We ran PBE on a 2D sheet of ordered W0.5Mo0.5Te2 and found that its work function φ is 4.49 eV. When a sheet of TaWS3Se (+1% uniaxial strain in its plane, at right angles to a shortest lattice vector) is calculated with PBE (remark: doubtful), the work function φ is 5.64 eV. When a 2D sheet of Sn4Se3STe4 (+1% biaxial strain in its plane) is calculated with PBE (remark: doubtful), the work function φ is 5.57 eV. When a sheet of MoTe2 is calculated with PBE, the work function φ is 4.50 eV. When a 2D sheet of TiZrS2Se2 is calculated with PBE, the work function φ is 5.56 eV. When a 2D sheet of IrRuCl6 (-1% uniaxial strain along a shortest lattice vector) is calculated with PW91, the work function φ is 5.69 eV. When a 2D sheet of PbTl2GeTe2 (+2.4% uniaxial strain along a shortest lattice vector) is calculated with PBEsol (remark: doubtful), the work function φ is 5.21 eV. When a 2D sheet of TiSnSe4 is calculated with r²SCAN, the work function φ is 6.05 eV.